Computed values

HSE06 ΔSCF on r2SCAN+rVV10 geometries predicts that an N atom (in C6H19N3Sb; bonded to H, 2 C and Sb) of reacted Sb(NMe2)3 (turned into C6H19N3Sb (with H from the slab, on O)) on α-cristobalite SiO2(101) with 4.9 single silanols per nm² (coverage 0.61 per nm²) (remark: its lab check passed, but had no case like this; other products may be lower; less sure, as electrons probably drifted into a level that the hole pulls down) has a N 1s core-level binding energy (CLBE, from the surface's pre-adsorption vacuum level, aligned to one measured peak) of 405.89 eV.

HSE06 ΔSCF on r2SCAN+rVV10 geometries gives a surface N atom (bonded to 3 Si, and to Al of the adsorbate; 0.1 Å below the adsorbate-free surface's top heavy atom) beside reacted AlMe2Cl (split into CH3Al (on N), CH3 (on Si) and Cl (on Si)) on beta-Si3N4 (10-10) (clean surface) (coverage 0.76 per nm²) (remark: its lab check passed, but had no case like this; other products may be lower) a N 1s core-level binding energy (CLBE, from the surface's pre-adsorption vacuum level, aligned to one measured peak) of 404.23 eV and a ΔBE(N 1s) vs. the substrate peak of 0.65 eV.